DFT results

| crystal | symmetry | functional | DOS near E_F (about ±0.2 eV) [states/eV per atom] |
|---|---|---|---|
| YNbSi2 | Pmc2_1 | revPBE | 0.286 |